First-principles data

We ran DFT-r2SCAN on Cu substituting for Mn (site 2 of 2) in MnSb2Te4 (P-1) (1 in 4) (remark: not the ground state; doubtful: it includes the strain energy of another functional's geometry) and found that its substitution energy is 1.5 eV.
When P substituting for Se (site 2 of 3) in TiMoSe3Te (P3m1) (1 in 12) is calculated with vdW-DF3-opt2, the substitution energy is 1.0 eV.
When selenium replacing oxygen (next to 1 Al) in Ca3Al2O6 (I4/mmm, tetragonal) (1 in 30) is calculated with DFT (LDA) (remark: doubtful: it includes the strain energy of another functional's geometry), the substitution energy is 4.9 eV.
We ran BEEF-vdW on vanadium replacing germanium in Ag2ZnGeTe4 (I-4, tetragonal) (1 in 4) (remark: doubtful: it includes the strain energy of another functional's geometry) and found that its substitution energy is 0.1 eV.